Computed values

DFT-r2SCAN gives a Zn atom (bonded to 4 O; 3.67 Å from the defect) at an O vacancy holding one H (charge +1; as H on metal; the missing O was bonded to 4 Zn; nearest metals Zn at 1.8 Å, Zn at 1.8 Å, Zn at 2.0 Å, Zn at 2.4 Å and Zn at 3.1 Å) in amorphous InZnO_x (In/Zn = 1/2) (remark: such values missed their lab check; a learned potential made the glass) a nuclear quadrupole coupling constant C_Q of ⁶⁷Zn of -12.4 MHz and an electric field gradient asymmetry parameter of 0.84.

HSE06 on r2SCAN geometries gives a Zn atom (bonded to 4 O; 2.94 Å from the defect) at interstitial H (charge +1; as a hydroxyl; nearest metals Zn at 2.4 Å, Zn at 2.4 Å, Zn at 2.5 Å, In at 2.8 Å and Ga at 2.8 Å) in amorphous multicomponent oxide with In, Ga and Zn cations in a mole ratio of 1:3:6 (remark: such values missed their lab check; a learned potential made the glass; includes a lasting rearrangement of the glass; the sign means little, as η is near 1) a nuclear quadrupole coupling constant C_Q of ⁶⁷Zn of -14.5 MHz.

LAK on r2SCAN geometries predicts that a Zn atom (neighbours O at 1.97, 1.99, 2.05, 2.09 and 2.43 Å; nearest metal In at 2.91 Å; 3.1 Å from the defect) at an O vacancy (charge +2; the missing O was bonded to 2 In and 1 Zn; nearest metals Zn at 1.5 Å, In at 2.1 Å, Zn at 2.7 Å, In at 2.9 Å and Zn at 3.1 Å) in amorphous InZnO_x (In/Zn = 2/1) (remark: such values missed their lab check; a learned potential made the glass; the sign means little, as η is near 1) has a nuclear quadrupole coupling constant C_Q of ⁶⁷Zn of -15.5 MHz and an electric field gradient asymmetry parameter of 0.94.

DFT-r2SCAN predicts that a Zn atom (bonded to 4 O; to 5 O without the defect; 2.74 Å from the defect) at interstitial H (charge -1; as a hydroxyl; nearest metals Ga at 2.3 Å, In at 2.7 Å, Zn at 2.7 Å, In at 2.9 Å and In at 3.0 Å) in amorphous multicomponent oxide with In, Ga and Zn cations in a mole ratio of 2:1:3 (remark: such values missed their lab check; a learned potential made the glass; the structure isn't a minimum in HSE06; it may ionize in a larger cell; metals trap two of the electrons, and in HSE06 such forms are almost never as stable as charge +1) has a nuclear quadrupole coupling constant C_Q of ⁶⁷Zn of -7.9 MHz and an electric field gradient asymmetry parameter of 0.62.

HSE06 on r2SCAN geometries predicts that a Zn atom (bonded to 4 O at 1.99 to 2.10 Å) in amorphous In-Zn oxide (In:Zn = 1:3) (defect-free, quenched sample 5) (remark: such values missed their lab check; a learned potential made the glass; the sign means little, as η is near 1) has a nuclear quadrupole coupling constant C_Q of ⁶⁷Zn of -16.4 MHz.

LAK on r2SCAN geometries predicts that a Zn atom (neighbours O at 1.90, 1.95 and 1.98 Å; nearest metal Ga at 3.02 Å; 2.55 Å from the defect) at interstitial H (charge +1; as a hydroxyl; nearest metals Ga at 2.3 Å, Ga at 2.5 Å, Zn at 2.6 Å, Ga at 2.6 Å and Zn at 3.1 Å) in amorphous GaZnO_x (Ga/Zn = 5/1) (remark: such values missed their lab check; a learned potential made the glass) has a nuclear quadrupole coupling constant C_Q of ⁶⁷Zn of 38.0 MHz and an electric field gradient asymmetry parameter of 0.28.

HSE06 on r2SCAN geometries predicts that a Zn atom (neighbours O at 1.89, 1.92, 2.04 and 2.06 Å; nearest metal Zn at 2.51 Å; 1.93 Å from the defect) at an O vacancy (charge +2; the missing O was bonded to 1 Ga and 2 Zn; nearest metals Zn at 1.9 Å, Ga at 2.2 Å, Zn at 2.6 Å, Ga at 3.2 Å and Ga at 3.9 Å) in amorphous Ga-Zn oxide (Ga:Zn = 1:2) (remark: such values missed their lab check; a learned potential made the glass; includes a lasting rearrangement of the glass) has a nuclear quadrupole coupling constant C_Q of ⁶⁷Zn of -27.0 MHz and an electric field gradient asymmetry parameter of 0.50.

HSE06 on r2SCAN geometries gives a Zn atom (bonded to 4 O; 3.93 Å from the defect) at an O vacancy (charge 0; the missing O was bonded to 2 Ga and 1 Zn; nearest metals Ga at 1.4 Å, Ga at 1.7 Å, Zn at 2.3 Å, Ga at 3.1 Å and Ga at 3.1 Å) in amorphous GaZnO_x (Ga/Zn = 2/1) (remark: such values missed their lab check; a learned potential made the glass) a nuclear quadrupole coupling constant C_Q of ⁶⁷Zn of 21.2 MHz.

HSE06 on r2SCAN geometries predicts that a Zn atom (bonded to 3 O and 1 H; to 4 O without the defect; 1.75 Å from the defect) at an O vacancy holding one H (charge +1; as H on metal; the missing O was bonded to 1 In and 3 Zn; nearest metals Zn at 1.9 Å, Zn at 2.3 Å, Zn at 2.5 Å, In at 2.8 Å and Zn at 3.8 Å) in amorphous multicomponent oxide with In, Ga and Zn cations in a mole ratio of 2:1:2 (remark: such values missed their lab check; a learned potential made the glass; the sign means little, as η is near 1) has a nuclear quadrupole coupling constant C_Q of ⁶⁷Zn of 16.7 MHz.

LAK on r2SCAN geometries predicts that a Zn atom (bonded to 4 O; 1.85 Å from the defect) at an O vacancy (charge +2; the missing O was bonded to 4 Zn; nearest metals Zn at 1.9 Å, Zn at 1.9 Å, Zn at 2.1 Å, Zn at 2.3 Å and Zn at 3.4 Å) in amorphous InZnO_x (In/Zn = 1/5) (remark: such values missed their lab check; a learned potential made the glass; includes a lasting rearrangement of the glass) has a nuclear quadrupole coupling constant C_Q of ⁶⁷Zn of 16.8 MHz.

LAK on r2SCAN geometries predicts that a Zn atom (bonded to 4 O; 3.54 Å from the defect) at an O vacancy holding one H (charge +1; as H on metal; the missing O was bonded to 1 Ga and 3 Zn; nearest metals Ga at 1.7 Å, Zn at 2.0 Å, Zn at 2.3 Å, Zn at 2.4 Å and Zn at 3.4 Å) in amorphous Ga-Zn oxide (Ga:Zn = 1:5) (remark: such values missed their lab check; a learned potential made the glass) has a nuclear quadrupole coupling constant C_Q of ⁶⁷Zn of 16.0 MHz.

DFT-r2SCAN gives a Zn atom (bonded to 4 O; 3.59 Å from the defect) at two interstitial H from a split H2 (charge 0; as one H on metal and a hydroxyl; the metals nearest to either H are Zn at 1.9 Å, In at 1.9 Å, Ga at 2.4 Å, In at 2.5 Å and Zn at 3.2 Å) in a-InGaZnO4 at a low density of 4.75 g/cm³ (remark: such values missed their lab check; a learned potential made the glass) a nuclear quadrupole coupling constant C_Q of ⁶⁷Zn of -17.2 MHz and an electric field gradient asymmetry parameter of 0.27.

HSE06 on r2SCAN geometries predicts that a Zn atom (bonded to 4 O; 3.94 Å from the defect) at an O vacancy holding one H (charge -1; as H on metal; the missing O was bonded to 1 In and 2 Zn; nearest metals Zn at 1.6 Å, Zn at 1.8 Å, In at 1.8 Å, In at 2.8 Å and Zn at 2.8 Å) in amorphous multicomponent oxide with In, Ga and Zn cations in a mole ratio of 1:1:4 (remark: such values missed their lab check; a learned potential made the glass; metals trap two of the electrons, and in HSE06 such forms are almost never as stable as charge +1; the sign means little, as η is near 1) has a nuclear quadrupole coupling constant C_Q of ⁶⁷Zn of -12.4 MHz.

LAK on r2SCAN geometries gives a Zn atom (bonded to 5 O; to 4 O without the defect; 2.77 Å from the defect) at interstitial H (charge -1; as a hydroxyl; nearest metals Zn at 2.4 Å, Zn at 2.5 Å, Zn at 2.6 Å, Zn at 2.8 Å and In at 3.3 Å) in amorphous In-Zn oxide (In:Zn = 1:1) (remark: such values missed their lab check; a learned potential made the glass; it may ionize in a larger cell; metals trap two of the electrons, and in HSE06 such forms are almost never as stable as charge +1) a nuclear quadrupole coupling constant C_Q of ⁶⁷Zn of -23.7 MHz.

HSE06 on r2SCAN geometries gives a Zn atom (bonded to 4 O; 2.68 Å from the defect) at interstitial H (charge +1; as a hydroxyl; nearest metals Ga at 2.4 Å, Zn at 2.7 Å, In at 2.7 Å, Ga at 2.8 Å and In at 3.2 Å) in amorphous multicomponent oxide with In, Ga and Zn cations in a mole ratio of 3:2:1 (remark: such values missed their lab check; a learned potential made the glass) a nuclear quadrupole coupling constant C_Q of ⁶⁷Zn of 22.4 MHz.

LAK on r2SCAN geometries gives a Zn atom (with a share of the trapped electrons; neighbours O at 1.96 and 2.06 Å; nearest metal Zn at 2.51 Å; 1.87 Å from the defect) at an O vacancy with one H 2.1 Å away (charge -1; as H on metal; the missing O was bonded to 1 In and 3 Zn; the metals nearest to the vacant site are Zn at 1.6 Å, Zn at 1.9 Å, In at 2.0 Å, Zn at 2.7 Å and Zn at 3.3 Å) in amorphous multicomponent oxide with In, Ga and Zn cations in a mole ratio of 3:1:1 (remark: such values missed their lab check; a learned potential made the glass; it may ionize in a larger cell; metals trap two of the electrons, and in HSE06 such forms are almost never as stable as charge +1) a nuclear quadrupole coupling constant C_Q of ⁶⁷Zn of 38.0 MHz and an electric field gradient asymmetry parameter of 0.57.

HSE06 on r2SCAN geometries gives a Zn atom (neighbours O at 1.84, 1.86 and 2.05 Å; nearest metal Zn at 2.67 Å; 2.53 Å from the defect) at an O vacancy (charge +2; the missing O was bonded to 2 Ga and 1 Zn; nearest metals Ga at 2.0 Å, Ga at 2.1 Å, Zn at 2.5 Å, Ga at 3.3 Å and Ga at 3.4 Å) in amorphous GaZnO_x (Ga/Zn = 1/1) (remark: such values missed their lab check; a learned potential made the glass; the sign means little, as η is near 1) a nuclear quadrupole coupling constant C_Q of ⁶⁷Zn of 48.4 MHz and an electric field gradient asymmetry parameter of 1.

DFT-r2SCAN predicts that a Zn atom (bonded to 4 O at 1.91 to 2.13 Å) in amorphous multicomponent oxide with In, Ga and Zn cations in a mole ratio of 1:1:2 (undefected host, quenched structure no. 8) (remark: such values missed their lab check; a learned potential made the glass) has a nuclear quadrupole coupling constant C_Q of ⁶⁷Zn of 25.1 MHz and an electric field gradient asymmetry parameter of 0.13.

HSE06 on r2SCAN geometries gives a Zn atom (bonded to 4 O; 3.12 Å from the defect) at interstitial H (charge -1; as H on metal; nearest metals Zn at 1.7 Å, Zn at 1.9 Å, In at 2.3 Å, Zn at 2.5 Å and Zn at 3.1 Å) in amorphous multicomponent oxide with In, Ga and Zn cations in a mole ratio of 5:1:6 (remark: such values missed their lab check; a learned potential made the glass; usually not the lowest form at this charge; includes a lasting rearrangement of the glass) a nuclear quadrupole coupling constant C_Q of ⁶⁷Zn of -14.6 MHz.

HSE06 on r2SCAN geometries predicts that a Zn atom (bonded to 4 O; 2.80 Å from the defect) at an O vacancy holding two H (charge +2; as one H on metal and a hydroxyl; the missing O was bonded to 1 In, 2 Ga and 1 Zn; nearest metals Ga at 1.8 Å, Ga at 2.3 Å, In at 2.4 Å, Zn at 2.8 Å and Ga at 3.4 Å) in amorphous multicomponent oxide with In, Ga and Zn cations in a mole ratio of 2:3:1 (remark: such values missed their lab check; a learned potential made the glass) has a nuclear quadrupole coupling constant C_Q of ⁶⁷Zn of 37.7 MHz.